Calculated properties

At the r2SCAN level, an O atom (bonded to 2 In, 1 Ga and 1 Zn; 3.41 Å from the defect) at an O vacancy holding one H (charge -1; as H on metal; the missing O was bonded to 1 Ga and 3 Zn; nearest metals Zn at 2.0 Å, Ga at 2.0 Å, In at 2.1 Å, Zn at 2.8 Å and Ga at 2.9 Å) in amorphous InGaZnO4 generated with a cooling rate of 3 K/ps (remark: such values missed their lab check; a learned potential made the glass; metals trap two of the electrons, and in HSE06 such forms are almost never as stable as charge +1) shows a quadrupole coupling C_Q of ¹⁷O of 2.04 MHz and a field-gradient asymmetry η of 0.46.